Relaxed structures from a DFT study of SiH2Cl2 adsorbed on fluorinated bixbyite In2O3(111), with 10.1 F per nm²

They can include metastable forms and reference structures, such as a clean host or a free molecule. Learned potentials proposed many of the starting structures, and made any amorphous part.

A slab (Cl2F18H2In48O63Si), relaxed in r2SCAN+rVV10 with the first 40 atoms held:
134
Lattice="14.3236 0 0 -7.1618 12.4046 0 0 0 30" pbc="T T F"
O -0.072 6.263 5
O 1.769 9.211 5
O -1.705 9.331 5
O 3.417 6.011 5.369
O -3.668 6.436 5.37
O 0.243 12.359 5.369
O 10.505 0.03 5.508
O 8.788 2.981 5.468
O 1.933 3.287 5.507
O 5.347 3.3 5.468
O 7.343 6.12 5.468
O 9.039 9.083 5.508
In -0.003 8.268 5.784
In 6.966 1.944 5.857
In 9.152 5.06 5.857
In 5.36 5.396 5.857
In -1.804 5.543 5.966
In 3.259 8.071 5.965
In -1.462 11.191 5.966
In 10.611 2.016 6.104
In 3.6 2.203 6.105
In 1.517 5.307 6.093
In 7.268 8.181 6.105
In -3.327 8.433 6.094
In 1.802 11.065 6.093
In 0.326 2.225 6.333
In -5.4 11.005 6.333
In 5.066 11.575 6.333
O 1.904 0.682 6.372
O 12.775 1.308 6.37
O 6.798 10.41 6.373
O 5.116 0.781 6.595
O 11.085 4.04 6.595
O 5.277 7.579 6.595
O -0.346 4.232 6.854
O 3.665 9.989 6.854
O -3.326 10.585 6.854
O 1.596 7.308 7.069
O -1.633 7.364 7.07
O 0.03 10.133 7.069
O 7.257 2.198 7.913
O 5.406 5.051 7.941
O 8.803 5.152 7.92
O 10.551 1.808 8.21
O 3.439 2.363 8.201
O 7.459 8.188 8.232
O 1.981 11.607 8.35
O 1.913 4.918 8.361
O -3.925 8.294 8.371
O 0.307 1.999 8.505
O -5.61 11.145 8.49
O 5.314 11.673 8.471
In 5.355 1.283 8.746
In 12.579 1.349 8.781
In 10.508 4.038 8.755
In 5.59 7.084 8.796
In 6.866 10.194 8.831
In 2.059 0.852 8.867
In 7.147 4.07 8.947
In 0.019 4.184 8.992
In -3.585 10.307 8.982
In 3.561 10.323 8.976
In 8.735 1.156 9.094
In 1.769 6.981 9.12
In 8.927 6.952 9.136
In -2.06 7.393 9.126
In 0.253 10.482 9.138
In 3.772 4.261 9.163
O -1.954 3.403 9.538
O 5.182 9.041 9.544
O -3.235 12.336 9.524
O -0.278 6.333 9.608
O -1.59 9.479 9.571
O 6.857 0.1 9.659
O 1.821 9.05 9.742
O 10.787 5.929 9.785
O 3.799 6.459 9.797
O 5.51 3.067 9.904
O 7.097 5.931 9.908
O 8.923 3.255 9.953
O 12.739 0.932 10.894
O 1.764 0.808 10.965
O 7.178 10.454 10.972
O 3.72 10.802 11.041
O 3.161 3.739 11.086
O 0.116 4.039 11.135
O -3.831 10.176 11.145
O 9.083 0.836 11.153
O 8.783 7.516 11.227
F 1.722 6.404 11.31
O -2.01 7.474 11.538
O 0.141 10.577 11.55
In -1.625 2.963 11.67
F 5.885 7.466 11.715
In -1.724 9.505 11.739
In -3.661 12.289 11.749
In 0.082 0.024 11.84
In -0.343 6.162 11.809
In 5.354 9.544 11.783
In 7.157 0.229 11.861
In 1.985 9.619 11.919
O 5.237 0.99 12.048
In 4.902 3.015 12.009
F 7.072 3.562 11.979
F 5.299 5.144 11.982
In 7.397 5.895 11.978
In 3.758 6.532 11.962
In 10.541 6.461 11.957
In 10.899 0.203 12.073
In 9.113 2.926 12.08
In 8.788 9.397 12.157
F -2.164 4.971 12.382
In 1.665 3.585 12.499
O 9.229 4.992 12.478
F 0.343 8.158 12.516
O 3.606 8.499 12.507
O 11.018 2.231 12.631
F 0.024 2.007 12.924
F -5.442 11.446 13.011
F 5.542 11.614 12.972
F -2.251 10.987 13.058
F 2.97 2.116 13.187
F 7.005 9.195 13.243
F 2.372 11.336 13.215
F 7.929 1.555 13.324
F 2.957 5.148 13.307
F -4.102 8.223 13.278
F 0.367 5.062 13.455
F 6.922 5.916 13.998
H 4.788 6.606 14.236
Cl 5.439 3.556 14.585
Si 5.428 5.645 15.17
H 6.436 5.91 16.201
Cl 3.759 5.49 16.454

A slab (Cl2F18H2In48O63Si), relaxed in r2SCAN+rVV10 with the first 40 atoms held:
134
Lattice="14.3236 0 0 -7.1618 12.4046 0 0 0 30" pbc="T T F"
O -0.072 6.263 5
O 1.769 9.211 5
O -1.705 9.331 5
O 3.417 6.011 5.369
O -3.668 6.436 5.37
O 0.243 12.359 5.369
O 10.505 0.03 5.508
O 8.788 2.981 5.468
O 1.933 3.287 5.507
O 5.347 3.3 5.468
O 7.343 6.12 5.468
O 9.039 9.083 5.508
In -0.003 8.268 5.784
In 6.966 1.944 5.857
In 9.152 5.06 5.857
In 5.36 5.396 5.857
In -1.804 5.543 5.966
In 3.259 8.071 5.965
In -1.462 11.191 5.966
In 10.611 2.016 6.104
In 3.6 2.203 6.105
In 1.517 5.307 6.093
In 7.268 8.181 6.105
In -3.327 8.433 6.094
In 1.802 11.065 6.093
In 0.326 2.225 6.333
In -5.4 11.005 6.333
In 5.066 11.575 6.333
O 1.904 0.682 6.372
O 12.775 1.308 6.37
O 6.798 10.41 6.373
O 5.116 0.781 6.595
O 11.085 4.04 6.595
O 5.277 7.579 6.595
O -0.346 4.232 6.854
O 3.665 9.989 6.854
O -3.326 10.585 6.854
O 1.596 7.308 7.069
O -1.633 7.364 7.07
O 0.03 10.133 7.069
O 7.238 2.192 7.919
O 5.433 5.048 7.933
O 8.793 5.144 7.927
O 10.556 1.807 8.212
O 3.436 2.376 8.216
O 7.467 8.169 8.239
O 1.906 4.916 8.361
O -3.936 8.285 8.353
O 1.977 11.607 8.352
O 0.317 1.995 8.504
O -5.606 11.149 8.489
O 5.312 11.673 8.468
In 5.359 1.286 8.735
In 12.585 1.346 8.78
In 10.508 4.031 8.775
In 5.615 7.085 8.8
In 6.871 10.194 8.829
In 2.059 0.844 8.863
In 7.161 4.07 8.948
In 0.012 4.184 8.987
In -3.582 10.285 8.974
In 3.562 10.322 8.976
In 8.738 1.147 9.104
In 3.775 4.301 9.12
In 1.762 6.992 9.117
In -2.085 7.374 9.122
In 0.25 10.477 9.142
In 8.932 6.932 9.163
O -1.937 3.392 9.547
O 5.195 9.045 9.533
O -3.226 12.328 9.491
O -0.287 6.328 9.591
O -1.588 9.461 9.57
O 6.846 0.103 9.671
O 3.802 6.483 9.738
O 1.823 9.053 9.728
O 10.786 5.915 9.773
O 5.474 3.094 9.896
O 8.902 3.205 9.944
O 7.069 5.891 9.973
O 12.789 0.929 10.885
O 1.833 0.869 10.993
O 7.19 10.468 10.955
O 3.734 10.779 11.047
O 0.182 4.041 11.132
O -3.825 10.175 11.129
O 9.087 0.805 11.171
O 3.293 4.176 11.201
O 8.821 7.532 11.211
F 1.692 6.48 11.31
O -2.047 7.455 11.523
O 0.161 10.559 11.528
In -1.576 2.938 11.675
F 5.81 7.376 11.653
In -1.714 9.471 11.74
In -3.615 12.243 11.69
In 0.124 0.032 11.835
In -0.372 6.174 11.776
In 5.336 9.489 11.757
In 7.136 0.203 11.862
In 3.774 6.382 11.919
In 1.995 9.567 11.918
O 5.215 1.038 12.043
In 4.925 3.069 11.956
In 10.517 6.467 12.044
In 10.92 0.172 12.089
In 9.123 2.871 12.083
F 7.029 3.5 12.062
In 7.399 5.913 12.062
In 8.762 9.387 12.158
F -2.155 4.932 12.258
O 9.24 4.916 12.313
O 3.596 8.397 12.446
F 0.262 8.176 12.534
O 11.048 2.197 12.624
In 1.697 3.756 12.552
F 5.359 5.118 12.674
F 0.109 2.046 12.928
F -2.176 11.024 13.01
F -5.421 11.45 13
F 5.571 11.668 12.977
F -4.036 8.369 13.242
F 6.925 9.257 13.194
F 2.406 11.273 13.227
F 7.912 1.483 13.342
F 3.164 2.472 13.258
F 0.262 5.103 13.47
F 2.824 5.341 13.491
F 7.664 6.676 13.871
Cl -3.249 5.879 14.917
Cl 8.441 3.787 15.292
Si 9.387 5.436 16.045
H 8.508 6.603 16.114
H 9.948 5.035 17.347

A slab (Cl2F18H2In48O63Si), relaxed in r2SCAN+rVV10 with the first 40 atoms held:
134
Lattice="14.3236 0 0 -7.1618 12.4046 0 0 0 30" pbc="T T F"
O -0.072 6.263 5
O 1.769 9.211 5
O -1.705 9.331 5
O 3.417 6.011 5.369
O -3.668 6.436 5.37
O 0.243 12.359 5.369
O 10.505 0.03 5.508
O 8.788 2.981 5.468
O 1.933 3.287 5.507
O 5.347 3.3 5.468
O 7.343 6.12 5.468
O 9.039 9.083 5.508
In -0.003 8.268 5.784
In 6.966 1.944 5.857
In 9.152 5.06 5.857
In 5.36 5.396 5.857
In -1.804 5.543 5.966
In 3.259 8.071 5.965
In -1.462 11.191 5.966
In 10.611 2.016 6.104
In 3.6 2.203 6.105
In 1.517 5.307 6.093
In 7.268 8.181 6.105
In -3.327 8.433 6.094
In 1.802 11.065 6.093
In 0.326 2.225 6.333
In -5.4 11.005 6.333
In 5.066 11.575 6.333
O 1.904 0.682 6.372
O 12.775 1.308 6.37
O 6.798 10.41 6.373
O 5.116 0.781 6.595
O 11.085 4.04 6.595
O 5.277 7.579 6.595
O -0.346 4.232 6.854
O 3.665 9.989 6.854
O -3.326 10.585 6.854
O 1.596 7.308 7.069
O -1.633 7.364 7.07
O 0.03 10.133 7.069
O 7.243 2.2 7.92
O 5.423 5.049 7.941
O 8.796 5.145 7.923
O 10.557 1.807 8.21
O 3.432 2.367 8.21
O 7.465 8.178 8.235
O 1.982 11.61 8.349
O 1.905 4.915 8.362
O -3.93 8.287 8.367
O 0.311 1.997 8.506
O -5.606 11.143 8.49
O 5.315 11.677 8.469
In 5.356 1.287 8.744
In 12.583 1.348 8.785
In 10.509 4.032 8.756
In 5.61 7.084 8.807
In 6.868 10.194 8.831
In 2.058 0.841 8.86
In 7.148 4.068 8.969
In 0.012 4.184 8.99
In -3.579 10.293 8.98
In 3.563 10.323 8.975
In 8.738 1.155 9.098
In 3.77 4.278 9.143
In 8.923 6.936 9.145
In 1.759 6.989 9.114
In -2.07 7.389 9.121
In 0.258 10.487 9.14
O -1.947 3.399 9.549
O 5.188 9.05 9.524
O -3.227 12.327 9.506
O -0.285 6.329 9.596
O -1.581 9.475 9.569
O 6.854 0.108 9.666
O 3.792 6.476 9.749
O 1.822 9.053 9.734
O 10.788 5.918 9.774
O 5.47 3.079 9.912
O 8.923 3.232 9.945
O 7.094 5.907 9.954
O 12.767 0.932 10.894
O 1.806 0.835 10.975
O 7.19 10.46 10.966
O 3.734 10.785 11.047
O 0.14 4.052 11.142
O -3.813 10.167 11.145
O 9.094 0.82 11.16
O 3.234 4.05 11.174
O 8.799 7.523 11.218
F 1.688 6.473 11.316
O -2.031 7.468 11.508
O 0.172 10.581 11.534
F 5.846 7.442 11.618
In -1.601 2.954 11.68
In -1.685 9.486 11.738
In -3.627 12.26 11.715
In 0.109 0.029 11.836
In -0.369 6.172 11.792
In 5.352 9.51 11.77
In 7.153 0.229 11.863
In 3.748 6.435 11.904
In 2.003 9.592 11.919
O 5.229 1.017 12.048
In 4.914 3.051 12.014
F 7.067 3.52 11.967
In 10.535 6.45 11.956
In 10.916 0.185 12.082
In 9.124 2.906 12.075
In 7.41 5.93 12.051
In 8.792 9.391 12.156
F 5.345 5.156 12.293
F -2.158 4.962 12.373
O 9.253 4.956 12.436
In 1.68 3.697 12.534
F 0.269 8.187 12.528
O 3.602 8.426 12.472
O 11.035 2.214 12.629
F 0.067 2.031 12.921
F -2.195 10.999 13.032
F -5.421 11.446 13.004
F 5.566 11.627 12.971
F 3.04 2.285 13.185
F 6.985 9.185 13.208
F 2.406 11.3 13.227
F 7.937 1.533 13.333
F -4.085 8.228 13.271
F 2.904 5.261 13.446
F 0.326 5.11 13.468
F 7.137 6.219 14.004
Cl 5.613 3.442 14.705
H 4.817 6.345 14.651
Si 5.344 5.349 15.581
H 6.557 5.62 16.353
Cl 3.838 5.03 16.944

A slab (Cl2F18H2In48O63Si), relaxed in r2SCAN+rVV10 with the first 40 atoms held:
134
Lattice="14.3236 0 0 -7.1618 12.4046 0 0 0 30" pbc="T T F"
O -0.072 6.263 5
O 1.769 9.211 5
O -1.705 9.331 5
O 3.417 6.011 5.369
O -3.668 6.436 5.37
O 0.243 12.359 5.369
O 10.505 0.03 5.508
O 8.788 2.981 5.468
O 1.933 3.287 5.507
O 5.347 3.3 5.468
O 7.343 6.12 5.468
O 9.039 9.083 5.508
In -0.003 8.268 5.784
In 6.966 1.944 5.857
In 9.152 5.06 5.857
In 5.36 5.396 5.857
In -1.804 5.543 5.966
In 3.259 8.071 5.965
In -1.462 11.191 5.966
In 10.611 2.016 6.104
In 3.6 2.203 6.105
In 1.517 5.307 6.093
In 7.268 8.181 6.105
In -3.327 8.433 6.094
In 1.802 11.065 6.093
In 0.326 2.225 6.333
In -5.4 11.005 6.333
In 5.066 11.575 6.333
O 1.904 0.682 6.372
O 12.775 1.308 6.37
O 6.798 10.41 6.373
O 5.116 0.781 6.595
O 11.085 4.04 6.595
O 5.277 7.579 6.595
O -0.346 4.232 6.854
O 3.665 9.989 6.854
O -3.326 10.585 6.854
O 1.596 7.308 7.069
O -1.633 7.364 7.07
O 0.03 10.133 7.069
O 7.235 2.189 7.915
O 5.433 5.051 7.929
O 8.794 5.151 7.927
O 10.558 1.804 8.211
O 3.436 2.384 8.214
O 7.475 8.17 8.243
O 1.906 4.918 8.366
O -3.938 8.285 8.361
O 1.976 11.597 8.351
O 0.314 1.997 8.503
O -5.608 11.152 8.487
O 5.313 11.671 8.469
In 5.362 1.29 8.735
In 12.584 1.345 8.784
In 10.509 4.035 8.776
In 5.615 7.091 8.787
In 6.873 10.195 8.829
In 2.058 0.849 8.855
In 7.161 4.074 8.932
In 0.009 4.186 8.99
In -3.575 10.292 8.964
In 3.563 10.318 8.979
In 8.735 1.136 9.093
In 3.777 4.305 9.121
In 1.76 6.991 9.119
In -2.091 7.367 9.129
In 0.244 10.468 9.148
In 8.942 6.934 9.187
O 5.203 9.043 9.544
O -3.226 12.34 9.48
O -1.939 3.392 9.553
O -0.287 6.327 9.595
O -1.594 9.454 9.577
O 6.845 0.097 9.668
O 3.811 6.489 9.739
O 1.823 9.05 9.73
O 10.783 5.911 9.785
O 5.475 3.103 9.891
O 8.893 3.193 9.921
O 7.066 5.902 9.956
O 12.788 0.93 10.888
O 1.831 0.884 10.983
O 7.193 10.474 10.957
O 3.733 10.773 11.047
O 0.182 4.042 11.137
O -3.835 10.206 11.099
O 9.086 0.788 11.16
O 3.313 4.196 11.212
F 1.699 6.466 11.308
O 8.823 7.513 11.268
O -2.051 7.444 11.531
O 0.146 10.544 11.533
In -1.578 2.943 11.683
F 5.845 7.368 11.709
In -3.614 12.267 11.68
In 0.127 0.045 11.835
In -0.371 6.175 11.784
In -1.754 9.466 11.752
In 5.344 9.495 11.764
In 7.136 0.189 11.865
In 3.78 6.38 11.921
In 1.989 9.558 11.921
O 5.226 1.049 12.027
In 9.118 2.849 12.046
In 4.932 3.075 11.956
F 7.022 3.513 12.043
In 7.404 5.899 12.031
In 10.919 0.164 12.089
In 10.524 6.466 12.138
In 8.776 9.42 12.136
F -2.151 4.929 12.307
O 9.214 4.893 12.259
O 3.608 8.395 12.438
F 0.28 8.162 12.535
O 11.039 2.192 12.611
In 1.703 3.763 12.556
F 5.396 5.14 12.708
F 0.106 2.045 12.928
F -2.185 11.053 12.99
F -5.422 11.473 12.993
F 5.573 11.639 12.965
F 3.165 2.462 13.238
F -3.947 8.519 13.191
F 6.955 9.215 13.191
F 2.394 11.27 13.218
F 7.912 1.509 13.322
F 0.286 5.109 13.471
F 2.849 5.335 13.499
F 7.851 6.628 13.929
H 7.907 4.462 14.734
Cl 10.549 6.027 14.815
Si 8.556 5.555 15.481
H 7.931 6.659 16.212
Cl 9.186 4.395 17.126

A slab (Cl2F18H2In48O63Si), relaxed in r2SCAN+rVV10 with the first 40 atoms held:
134
Lattice="14.3236 0 0 -7.1618 12.4046 0 0 0 30" pbc="T T F"
O -0.072 6.263 5
O 1.769 9.211 5
O -1.705 9.331 5
O 3.417 6.011 5.369
O -3.668 6.436 5.37
O 0.243 12.359 5.369
O 10.505 0.03 5.508
O 8.788 2.981 5.468
O 1.933 3.287 5.507
O 5.347 3.3 5.468
O 7.343 6.12 5.468
O 9.039 9.083 5.508
In -0.003 8.268 5.784
In 6.966 1.944 5.857
In 9.152 5.06 5.857
In 5.36 5.396 5.857
In -1.804 5.543 5.966
In 3.259 8.071 5.965
In -1.462 11.191 5.966
In 10.611 2.016 6.104
In 3.6 2.203 6.105
In 1.517 5.307 6.093
In 7.268 8.181 6.105
In -3.327 8.433 6.094
In 1.802 11.065 6.093
In 0.326 2.225 6.333
In -5.4 11.005 6.333
In 5.066 11.575 6.333
O 1.904 0.682 6.372
O 12.775 1.308 6.37
O 6.798 10.41 6.373
O 5.116 0.781 6.595
O 11.085 4.04 6.595
O 5.277 7.579 6.595
O -0.346 4.232 6.854
O 3.665 9.989 6.854
O -3.326 10.585 6.854
O 1.596 7.308 7.069
O -1.633 7.364 7.07
O 0.03 10.133 7.069
O 7.234 2.208 7.916
O 5.414 5.053 7.939
O 8.793 5.151 7.921
O 10.561 1.817 8.214
O 3.434 2.374 8.222
O 7.458 8.171 8.236
O 1.985 11.612 8.339
O 1.901 4.912 8.38
O -3.937 8.284 8.353
O 0.316 2 8.509
O -5.608 11.143 8.488
O 5.314 11.676 8.467
In 5.354 1.285 8.741
In 12.587 1.348 8.789
In 10.515 4.032 8.762
In 5.606 7.081 8.81
In 6.867 10.192 8.831
In 2.056 0.839 8.867
In 7.152 4.085 8.938
In 0.017 4.176 9.011
In -3.588 10.285 8.978
In 3.563 10.324 8.971
In 8.735 1.155 9.081
In 8.919 6.937 9.147
In 1.764 6.99 9.119
In -2.083 7.387 9.115
In 0.255 10.483 9.133
In 3.757 4.289 9.162
O 5.184 9.043 9.525
O -3.229 12.321 9.492
O 6.859 0.107 9.639
O -1.932 3.403 9.566
O -0.289 6.321 9.583
O -1.588 9.476 9.557
O 1.824 9.052 9.721
O 10.78 5.912 9.763
O 3.799 6.459 9.763
O 5.469 3.108 9.893
O 8.903 3.23 9.933
O 7.075 5.892 9.979
O 12.775 0.932 10.884
O 1.821 0.834 10.989
O 7.185 10.46 10.953
O 3.729 10.782 11.039
O 9.096 0.819 11.14
O -3.821 10.163 11.146
O 0.174 4.055 11.202
O 8.808 7.538 11.193
O 3.258 4.113 11.268
F 1.69 6.5 11.315
O -2.059 7.475 11.473
O 0.171 10.574 11.503
F 5.798 7.394 11.622
In -1.585 2.949 11.703
In -1.699 9.487 11.727
In -3.614 12.243 11.698
In 0.11 0.02 11.835
In 7.172 0.212 11.842
In -0.391 6.204 11.757
In 5.338 9.5 11.761
In 3.775 6.409 11.935
In 1.997 9.58 11.908
O 5.259 1.024 11.952
In 4.964 3.067 11.95
F 7.045 3.541 12.043
In 10.513 6.454 11.961
In 10.919 0.182 12.066
In 9.128 2.897 12.051
In 7.398 5.935 12.079
In 8.771 9.372 12.181
F -2.176 4.967 12.328
O 9.246 4.935 12.412
F 0.229 8.215 12.512
O 3.594 8.422 12.458
O 11.027 2.205 12.604
F 5.344 5.126 12.641
In 1.665 3.837 12.686
F 0.011 1.982 12.952
F -2.175 11.027 13.015
F -5.43 11.427 13.009
F 5.55 11.657 12.975
F 6.931 9.274 13.199
F 2.375 11.307 13.203
F 7.929 1.534 13.316
F -4.048 8.251 13.253
F 0.259 5.277 13.486
F 2.833 5.427 13.531
Cl 3.197 2.213 13.76
F 7.486 6.697 13.884
F 0.958 3.44 15.221
Cl 12.335 3.378 15.3
H -0.093 1.249 15.756
Si -0.217 2.691 16.015
H -0.08 3.064 17.43

A slab (Cl2F18H2In48O63Si), relaxed in r2SCAN+rVV10 with the first 40 atoms held:
134
Lattice="14.3236 0 0 -7.1618 12.4046 0 0 0 30" pbc="T T F"
O -0.072 6.263 5
O 1.769 9.211 5
O -1.705 9.331 5
O 3.417 6.011 5.369
O -3.668 6.436 5.37
O 0.243 12.359 5.369
O 10.505 0.03 5.508
O 8.788 2.981 5.468
O 1.933 3.287 5.507
O 5.347 3.3 5.468
O 7.343 6.12 5.468
O 9.039 9.083 5.508
In -0.003 8.268 5.784
In 6.966 1.944 5.857
In 9.152 5.06 5.857
In 5.36 5.396 5.857
In -1.804 5.543 5.966
In 3.259 8.071 5.965
In -1.462 11.191 5.966
In 10.611 2.016 6.104
In 3.6 2.203 6.105
In 1.517 5.307 6.093
In 7.268 8.181 6.105
In -3.327 8.433 6.094
In 1.802 11.065 6.093
In 0.326 2.225 6.333
In -5.4 11.005 6.333
In 5.066 11.575 6.333
O 1.904 0.682 6.372
O 12.775 1.308 6.37
O 6.798 10.41 6.373
O 5.116 0.781 6.595
O 11.085 4.04 6.595
O 5.277 7.579 6.595
O -0.346 4.232 6.854
O 3.665 9.989 6.854
O -3.326 10.585 6.854
O 1.596 7.308 7.069
O -1.633 7.364 7.07
O 0.03 10.133 7.069
O 7.241 2.197 7.919
O 5.438 5.052 7.937
O 8.784 5.147 7.925
O 10.557 1.809 8.211
O 3.435 2.369 8.213
O 7.463 8.169 8.24
O 1.902 4.918 8.353
O -3.938 8.281 8.364
O 1.987 11.607 8.354
O 0.318 1.997 8.506
O -5.603 11.147 8.491
O 5.312 11.674 8.47
In 5.364 1.279 8.733
In 12.587 1.349 8.782
In 10.505 4.027 8.759
In 5.617 7.084 8.812
In 6.871 10.197 8.838
In 2.062 0.842 8.865
In 7.154 4.074 8.964
In 0.011 4.186 8.984
In -3.575 10.284 8.973
In 3.567 10.317 8.989
In 8.738 1.149 9.098
In 3.768 4.295 9.11
In 1.756 7 9.116
In -2.081 7.382 9.117
In 0.264 10.482 9.144
In 8.914 6.929 9.162
O -1.943 3.403 9.547
O 5.2 9.045 9.544
O -3.22 12.323 9.496
O -0.288 6.324 9.578
O -1.575 9.473 9.564
O 6.855 0.107 9.675
O 3.795 6.476 9.725
O 1.827 9.06 9.742
O 10.774 5.907 9.761
O 5.465 3.085 9.89
O 8.907 3.22 9.94
O 7.071 5.884 10.008
O 12.801 0.947 10.882
O 1.851 0.868 10.995
O 7.203 10.472 10.958
O 0.161 4.056 11.134
O -3.805 10.158 11.13
O 3.751 10.78 11.069
O 9.103 0.819 11.159
O 3.257 4.146 11.176
O 8.791 7.522 11.221
F 1.676 6.493 11.309
O -2.058 7.449 11.461
O 0.179 10.576 11.538
In -1.582 2.956 11.678
F 5.807 7.382 11.663
In -1.678 9.459 11.734
In -3.598 12.232 11.696
In 0.14 0.04 11.829
In -0.385 6.167 11.768
In 5.352 9.498 11.787
In 7.165 0.219 11.873
In 4.911 3.054 11.942
In 3.758 6.366 11.889
F 7.032 3.508 12.039
In 10.519 6.443 11.953
In 1.997 9.587 11.961
In 10.939 0.188 12.085
O 5.232 1.027 12.054
In 9.126 2.885 12.065
In 7.391 5.925 12.127
In 8.804 9.388 12.153
O 9.25 4.925 12.383
F -2.168 4.955 12.353
O 3.59 8.378 12.401
F 0.186 8.183 12.484
O 11.05 2.215 12.619
In 1.687 3.747 12.552
F 5.309 5.083 12.604
F 0.126 2.064 12.923
F -2.177 10.996 13.012
F -5.385 11.447 12.994
F 5.613 11.71 12.97
F -4.027 8.254 13.239
F 6.984 9.243 13.183
F 2.391 11.348 13.213
F 7.941 1.526 13.34
F 3.168 2.467 13.253
F 0.271 5.113 13.466
F 2.818 5.337 13.477
Cl 7.382 6.495 14.43
F 4.627 9.711 14.548
H 4.312 7.212 14.765
Cl 1.854 8.751 15.038
Si 3.883 8.511 15.293
H 4.146 8.679 16.729

A slab (Cl2F18H2In48O63Si), relaxed in r2SCAN+rVV10 with the first 40 atoms held:
134
Lattice="14.3236 0 0 -7.1618 12.4046 0 0 0 30" pbc="T T F"
O -0.072 6.263 5
O 1.769 9.211 5
O -1.705 9.331 5
O 3.417 6.011 5.369
O -3.668 6.436 5.37
O 0.243 12.359 5.369
O 10.505 0.03 5.508
O 8.788 2.981 5.468
O 1.933 3.287 5.507
O 5.347 3.3 5.468
O 7.343 6.12 5.468
O 9.039 9.083 5.508
In -0.003 8.268 5.784
In 6.966 1.944 5.857
In 9.152 5.06 5.857
In 5.36 5.396 5.857
In -1.804 5.543 5.966
In 3.259 8.071 5.965
In -1.462 11.191 5.966
In 10.611 2.016 6.104
In 3.6 2.203 6.105
In 1.517 5.307 6.093
In 7.268 8.181 6.105
In -3.327 8.433 6.094
In 1.802 11.065 6.093
In 0.326 2.225 6.333
In -5.4 11.005 6.333
In 5.066 11.575 6.333
O 1.904 0.682 6.372
O 12.775 1.308 6.37
O 6.798 10.41 6.373
O 5.116 0.781 6.595
O 11.085 4.04 6.595
O 5.277 7.579 6.595
O -0.346 4.232 6.854
O 3.665 9.989 6.854
O -3.326 10.585 6.854
O 1.596 7.308 7.069
O -1.633 7.364 7.07
O 0.03 10.133 7.069
O 7.237 2.2 7.918
O 5.431 5.052 7.935
O 8.791 5.142 7.923
O 10.561 1.811 8.217
O 3.433 2.376 8.219
O 7.465 8.168 8.236
O -3.935 8.278 8.348
O 1.976 11.614 8.342
O 1.902 4.913 8.368
O 0.318 1.996 8.508
O -5.608 11.148 8.488
O 5.312 11.679 8.469
In 5.353 1.288 8.736
In 12.59 1.345 8.796
In 10.514 4.027 8.765
In 5.615 7.09 8.805
In 6.867 10.192 8.819
In 2.057 0.842 8.872
In 7.155 4.076 8.949
In 0.018 4.174 9.009
In -3.585 10.279 8.972
In 3.555 10.321 8.968
In 8.733 1.152 9.096
In 3.773 4.305 9.123
In 8.928 6.928 9.149
In 1.755 6.992 9.117
In -2.082 7.375 9.12
In 0.248 10.487 9.137
O 5.189 9.053 9.524
O -3.228 12.322 9.491
O -1.934 3.393 9.567
O -0.287 6.311 9.597
O -1.586 9.469 9.554
O 6.843 0.111 9.662
O 3.796 6.495 9.726
O 1.812 9.054 9.722
O 10.781 5.904 9.767
O 5.469 3.096 9.898
O 8.905 3.224 9.942
O 7.072 5.888 9.981
O 12.816 0.937 10.907
O 7.2 10.44 10.94
O 1.829 0.849 11.005
O 3.713 10.788 11.027
O -3.82 10.152 11.127
O 9.074 0.812 11.159
O 0.188 4.021 11.187
O 3.302 4.21 11.207
O 8.824 7.519 11.194
F 1.69 6.488 11.318
O -2.054 7.465 11.468
O 0.16 10.577 11.515
F 5.809 7.399 11.619
In -1.594 2.951 11.7
In -1.703 9.474 11.725
In -3.61 12.224 11.686
In -0.383 6.196 11.782
In 5.329 9.505 11.759
In -7.033 12.368 11.832
In 7.133 0.219 11.859
In 3.793 6.415 11.903
In 1.99 9.582 11.906
O 5.211 1.041 12.03
In 4.939 3.085 11.962
F 7.038 3.534 12.047
In 10.523 6.453 11.998
In 10.905 0.172 12.077
In 9.119 2.888 12.064
In 7.406 5.927 12.078
In 8.768 9.354 12.172
F -2.163 4.952 12.271
O 9.253 4.925 12.419
O 3.592 8.42 12.442
F 0.24 8.203 12.515
O 11.023 2.191 12.604
In 1.754 3.847 12.604
F 5.361 5.139 12.661
F 5.52 11.587 12.943
F -2.176 11.016 13.008
F -5.389 11.399 12.998
F -4.039 8.302 13.238
F 6.928 9.285 13.191
F 2.386 11.289 13.217
F 7.91 1.527 13.33
F 3.282 2.594 13.318
F 0.292 5.21 13.494
F 2.852 5.43 13.516
Cl 0.129 1.964 13.563
F 7.568 6.748 13.856
F -1.988 3.85 14.888
Cl -2.111 6.808 14.873
Si -1.622 5.063 15.845
H -0.186 5.05 16.15
H -2.488 4.978 17.031
